DFT results

| compound | space group | system | functional | result |
|---|---|---|---|---|
| HfZrCN | R3m | W_Zr, 1-in-7 replacement | r²SCAN | length of lattice vector a 3.243 Å; unit-cell edge length c 15.95 Å; average distance from the dopant site to its 6 nearest neighbors 2.292 Å; relative change in volume per atom -1.431 % |
| PbSnO₂(1 1 0) surface | Imma | 7.9 Å thick film | HSE06@PBE | ionization potential 5.12 eV |
| Ga3AlAs3Sb | Cm | - | MACE-MPA-0 (machine-learned potential) | shear modulus (VRH average) 28.94 GPa; E_Hill 74.59 GPa; Hill-averaged Poisson ratio 0.289; empirically estimated Vickers hardness 4.370 GPa; vL (polycrystal) 4.489 km/s; transverse elastic wave velocity in the polycrystal 2.447 km/s |
| TiSiGe | Fdd2 | - | GGA-PBE | DOS near EF (about ±0.4 eV) 0.362 states/eV per atom |